DFT results

Crystal, System, Theory, Remark, Result
amorphous Ga-Zn oxide (Ga:Zn = 2:1), "O atom (bonded to 1 Ga and 2 Zn; to 1 Ga and 3 Zn without the defect; 2.82 Å from the defect) at an O vacancy holding two H (charge +2; as one H on metal and a hydroxyl; the missing O was bonded to 2 Ga and 1 Zn; nearest metals Zn at 1.7 Å, Ga at 1.8 Å, Ga at 3.1 Å, Ga at 3.3 Å and Ga at 3.3 Å)", HSE06 on r²SCAN geometries, such values missed their lab check; a learned potential made the glass; includes a lasting rearrangement of the glass, C_Q (e²qQ/h) of ¹⁷O 4.71 MHz
amorphous indium zinc oxide with an atomic In:Zn ratio of 2:1, "O atom (bonded to 1 In and 2 Zn; to 1 In and 3 Zn without the defect; 2.99 Å from the defect) at two interstitial H from a split H2 (charge 0; as one H on metal and a hydroxyl; the metals nearest to either H are Zn at 1.6 Å, Zn at 1.7 Å, In at 2.6 Å, Zn at 2.6 Å and In at 2.6 Å)", LAK on r²SCAN geometries, such values missed their lab check; a learned potential made the glass, C_Q (e²qQ/h) of ¹⁷O 3.82 MHz
amorphous gallium zinc oxide with an atomic Ga:Zn ratio of 1:2, "O atom (bonded to 2 Ga and 2 Zn; 2.58 Å from the defect) at interstitial H (charge -1; as H on metal; nearest metals Zn at 1.6 Å, Zn at 1.7 Å, Ga at 2.7 Å, Zn at 3.0 Å and Ga at 3.5 Å)", r2SCAN, such values missed their lab check; a learned potential made the glass; usually not the lowest form at this charge; includes a lasting rearrangement of the glass, C_Q (e²qQ/h) of ¹⁷O -2.11 MHz; asymmetry parameter of the nuclear quadrupole interaction 0.85
amorphous In-Ga-Zn oxide (In:Ga:Zn = 1:3:6), "O atom (bonded to 3 Ga and 1 Zn at 1.86 to 2.29 Å), defect-free, quenched sample 5", LAK on r²SCAN geometries, such values missed their lab check; a learned potential made the glass, C_Q (e²qQ/h) of ¹⁷O 2.62 MHz
amorphous gallium zinc oxide with an atomic Ga:Zn ratio of 5:1, "O atom (bonded to 3 Ga at 1.87 to 1.94 Å), defect-free, melt-quenched sample 6", r²SCAN with semicore states, such values missed their lab check; a learned potential made the glass, C_Q (e²qQ/h) of ¹⁷O 6.03 MHz
amorphous In-Ga-Zn oxide (In:Ga:Zn = 1:4:1), "O atom (bonded to 1 In and 2 Ga; 2.94 Å from the defect) at interstitial H (charge -1; as a hydroxyl; nearest metals Ga at 2.5 Å, Ga at 2.7 Å, In at 2.7 Å, In at 2.7 Å and Zn at 2.8 Å)", HSE06 on r²SCAN geometries, "such values missed their lab check; a learned potential made the glass; metals trap two of the electrons, and in HSE06 such forms are almost never as stable as charge +1; includes a lasting rearrangement of the glass", C_Q (e²qQ/h) of ¹⁷O 4.54 MHz
amorphous gallium zinc oxide with an atomic Ga:Zn ratio of 1:1, "O atom (neighbours Ga at 1.81 Å (which has 4 O), Ga at 1.82 Å (4 O), Zn at 2.10 Å (4 O); 2.58 Å from the defect) at interstitial H (charge -1; as H on metal; nearest metals Zn at 1.7 Å, Zn at 1.7 Å, Ga at 3.1 Å, Ga at 3.2 Å and Ga at 3.4 Å)", r2SCAN, such values missed their lab check; a learned potential made the glass; usually not the lowest form at this charge, C_Q (e²qQ/h) of ¹⁷O 5.65 MHz; asymmetry parameter of the nuclear quadrupole interaction 0.19
amorphous indium gallium oxide with an atomic In:Ga ratio of 2:1, "O atom (bonded to 2 In and 1 Ga at 1.85 to 2.12 Å), defect-free, melt-quenched sample 5", LAK on r²SCAN geometries, such values missed their lab check; a learned potential made the glass, C_Q (e²qQ/h) of ¹⁷O 5.17 MHz
amorphous indium zinc oxide with an atomic In:Zn ratio of 5:1, "O atom (bonded to 4 In; 3.55 Å from the defect) at interstitial H (charge +1; as a hydroxyl; nearest metals In at 2.6 Å, In at 2.7 Å, In at 2.7 Å, In at 2.8 Å and In at 2.8 Å)", HSE06 on r²SCAN geometries, such values missed their lab check; a learned potential made the glass, C_Q (e²qQ/h) of ¹⁷O 1.54 MHz
"In-Ga-Zn oxide (amorphous, 5:1:3 metal atomic ratio)", "O atom (bonded to 2 In and 1 Zn at 1.84 to 2.12 Å), defect-free, melt-quenched sample 6", LAK on r²SCAN geometries, such values missed their lab check; a learned potential made the glass, C_Q (e²qQ/h) of ¹⁷O 4.74 MHz
"In-Ga-Zn oxide (amorphous, 2:3:1 metal atomic ratio)", "O atom (bonded to 2 In and 2 Ga at 1.89 to 2.52 Å), defect-free, melt-quenched sample 8", r²SCAN with semicore states, such values missed their lab check; a learned potential made the glass, C_Q (e²qQ/h) of ¹⁷O 3.54 MHz
reduced-density amorphous InGaZnO₄ (ρ = 4.75 g cm⁻³), "O atom (bonded to 1 Ga and 2 Zn; 3.23 Å from the defect) at an O vacancy (charge +2; the missing O was bonded to 2 Ga and 2 Zn; nearest metals Ga at 1.7 Å, Zn at 2.1 Å, Ga at 2.5 Å, Zn at 2.7 Å and Ga at 3.1 Å)", r2SCAN, such values missed their lab check; a learned potential made the glass; includes a lasting rearrangement of the glass, C_Q (e²qQ/h) of ¹⁷O 5.27 MHz; asymmetry parameter of the nuclear quadrupole interaction 0.14
amorphous indium gallium oxide with an atomic In:Ga ratio of 1:2, "O atom (bonded to 1 In and 2 Ga; 2.93 Å from the defect) at an O vacancy holding two H (charge 0; as two H on metals; the missing O was bonded to 2 Ga; nearest metals Ga at 1.7 Å, Ga at 1.9 Å, Ga at 2.6 Å, In at 3.4 Å and In at 3.5 Å)", HSE06 on r²SCAN geometries, such values missed their lab check; a learned potential made the glass; includes a lasting rearrangement of the glass, C_Q (e²qQ/h) of ¹⁷O 5.39 MHz
"In-Ga-Zn oxide (amorphous, 3:2:1 metal atomic ratio)", "O atom (neighbours Ga at 1.81 Å (which has 4 O), In at 2.07 Å (5 O), In at 2.13 Å (6 O); 3.73 Å from the defect) at an O vacancy (charge 0; the missing O was bonded to 2 In, 1 Ga and 1 Zn; nearest metals Ga at 1.5 Å, In at 2.1 Å, In at 2.6 Å, Zn at 2.9 Å and Zn at 3.0 Å)", HSE06 on r²SCAN geometries, such values missed their lab check; a learned potential made the glass, C_Q (e²qQ/h) of ¹⁷O 5.65 MHz; asymmetry parameter of the nuclear quadrupole interaction 0.43
amorphous In-Ga oxide (In:Ga = 1:1), "O atom (bonded to 2 In and 2 Ga at 1.94 to 2.24 Å), defect-free, quenched sample 5", LAK on r²SCAN geometries, such values missed their lab check; a learned potential made the glass, C_Q (e²qQ/h) of ¹⁷O 3.27 MHz
amorphous indium zinc oxide with an atomic In:Zn ratio of 1:2, "O atom (of a hydroxyl; neighbours Zn at 2.03 Å (which has 5 O), Zn at 2.05 Å (4 O), In at 2.26 Å (6 O); H at 0.969 Å; 0.97 Å from the defect) at interstitial H (charge +1; as a hydroxyl; nearest metals Zn at 2.4 Å, Zn at 2.4 Å, Zn at 2.5 Å, Zn at 2.6 Å and In at 2.8 Å)", r2SCAN, such values missed their lab check; a learned potential made the glass, C_Q (e²qQ/h) of ¹⁷O -6.39 MHz; asymmetry parameter of the nuclear quadrupole interaction 0.32
amorphous indium gallium oxide with an atomic In:Ga ratio of 1:5, "O atom (bonded to 3 Ga; 2.95 Å from the defect) at an O vacancy holding two H (charge 0; as two H on metals; the missing O was bonded to 3 Ga; nearest metals Ga at 1.9 Å, Ga at 2.0 Å, Ga at 2.1 Å, Ga at 3.7 Å and Ga at 3.9 Å)", HSE06 on r²SCAN geometries, such values missed their lab check; a learned potential made the glass, C_Q (e²qQ/h) of ¹⁷O 7.00 MHz
amorphous indium zinc oxide with an atomic In:Zn ratio of 1:3, "O atom (bonded to 2 In and 2 Zn; 2.70 Å from the defect) at an O vacancy holding one H (charge -1; as H on metal; the missing O was bonded to 1 In and 3 Zn; nearest metals Zn at 1.3 Å, In at 2.0 Å, Zn at 2.1 Å, Zn at 2.3 Å and Zn at 3.1 Å)", r2SCAN, "such values missed their lab check; a learned potential made the glass; it may ionize in a larger cell; metals trap two of the electrons, and in HSE06 such forms are almost never as stable as charge +1; the sign means little, as η is near 1", C_Q (e²qQ/h) of ¹⁷O -2.64 MHz; asymmetry parameter of the nuclear quadrupole interaction 0.94
amorphous Ga-Zn oxide (Ga:Zn = 1:5), "O atom (bonded to 1 Ga and 3 Zn at 1.92 to 2.26 Å), defect-free, quenched sample 6", LAK on r²SCAN geometries, such values missed their lab check; a learned potential made the glass, C_Q (e²qQ/h) of ¹⁷O 5.35 MHz
"In-Ga-Zn oxide (amorphous, 2:1:1 metal atomic ratio)", "O atom (of a hydroxyl; neighbours Zn at 2.08 Å (which has 4 O), In at 2.17 Å (6 O), Zn at 2.21 Å (6 O); H at 0.972 Å; 0.97 Å from the defect) at interstitial H (charge +1; as a hydroxyl; nearest metals Zn at 2.5 Å, In at 2.6 Å, Zn at 2.7 Å, Ga at 2.9 Å and Zn at 2.9 Å)", LAK on r²SCAN geometries, such values missed their lab check; a learned potential made the glass; includes a lasting rearrangement of the glass, C_Q (e²qQ/h) of ¹⁷O -6.38 MHz; asymmetry parameter of the nuclear quadrupole interaction 0.61
"In-Ga-Zn oxide (amorphous, 1:2:1 metal atomic ratio)", "O atom (bonded to 1 In, 1 Ga and 1 Zn; 3.17 Å from the defect) at an O vacancy (charge 0; the missing O was bonded to 1 In and 2 Ga; nearest metals Ga at 1.6 Å, Ga at 1.6 Å, In at 2.9 Å, Ga at 3.1 Å and Zn at 3.1 Å)", LAK on r²SCAN geometries, such values missed their lab check; a learned potential made the glass, C_Q (e²qQ/h) of ¹⁷O 4.98 MHz
"In-Ga-Zn oxide (amorphous, 2:1:3 metal atomic ratio)", "O atom (bonded to 2 In and 1 Zn; 3.81 Å from the defect) at an O vacancy holding one H (charge +1; as H on metal; the missing O was bonded to 4 In; nearest metals In at 2.1 Å, In at 2.2 Å, In at 2.4 Å, In at 2.7 Å and Zn at 3.0 Å)", HSE06 on r²SCAN geometries, such values missed their lab check; a learned potential made the glass, C_Q (e²qQ/h) of ¹⁷O 4.85 MHz
amorphous In-Ga-Zn oxide (In:Ga:Zn = 1:1:2), "O atom (bonded to 1 In and 3 Zn; 3.11 Å from the defect) at interstitial H (charge -1; as H on metal; nearest metals Zn at 1.6 Å, Zn at 1.9 Å, Ga at 2.5 Å, Zn at 2.6 Å and Ga at 3.0 Å)", HSE06 on r²SCAN geometries, such values missed their lab check; a learned potential made the glass; usually not the lowest form at this charge, C_Q (e²qQ/h) of ¹⁷O 3.40 MHz
"In-Ga-Zn oxide (amorphous, 10:1:1 metal atomic ratio)", "O atom (bonded to 3 In and 1 Ga; 2.75 Å from the defect) at an O vacancy with one H 2.5 Å away (charge -1; as H on metal; the missing O was bonded to 3 In and 1 Ga; the metals nearest to the vacant site are Ga at 1.6 Å, In at 2.1 Å, In at 2.2 Å, In at 2.4 Å and In at 3.6 Å)", r2SCAN, "such values missed their lab check; a learned potential made the glass; the structure isn't a minimum in HSE06; metals trap two of the electrons, and in HSE06 such forms are almost never as stable as charge +1", C_Q (e²qQ/h) of ¹⁷O 2.68 MHz; asymmetry parameter of the nuclear quadrupole interaction 0.57